gaseous PtOBr2, name: dibromooxoplatinum by ωB97M-V//ωB97X-D3(BJ) (remark: a ground state's spin is unsure) => spin multiplicity of the ground state 3
gaseous Hthd⁻, doublet, anion of: 2,2,6,6-tetramethyl-3,5-heptanedione (enol) by ωB97X-D3(BJ) (remark: more diffuse functions might bind the anion more; the ion is at best metastable) => minimum bond length d_min(C–H) 1.089 angstrom, length of the longest C–H bond 1.106 angstrom, smallest carbon-carbon bond distance 1.404 angstrom, longest bond distance R(C–C) 1.545 angstrom, minimum bond length d_min(C–O) 1.312 angstrom, length of the longest C–O bond 1.376 angstrom
H at an O vacancy site in amorphous In Zn oxide with In and Zn in the atomic ratio 1:3, site mean, E_F set to the CBM, μ values = ½E(O2) and ½E(H2) by HSE06 (relaxed in HSE06) (remark: a learned potential made the glass; not checked against measurements; some of its traps are shallow in r2SCAN, and may ionise in a larger cell) => ΔE_f (charge -1) 4.86 eV
Cu–Lu pair (neutral atoms, isolated), energetically lowest electronic state obtained by scalar-relativistic r2SCAN => energy separation of the two lowest-lying electronic configurations found at an internuclear distance of 1.6 Å 0.13 eV, energy separation of the two lowest-lying electronic configurations found at an internuclear distance of 1.8 Å 0.03 eV, energy separation of the two lowest-lying electronic configurations found at an internuclear distance of 2 Å 0.27 eV, energy separation of the two lowest-lying electronic configurations found at an internuclear distance of 2.2 Å 0.53 eV